When intermetallic NbRh₈ (space group I4/mmm) is calculated with r2SCAN, the density of states within about 0.2 eV of the Fermi level is 1.049 states/eV per atom.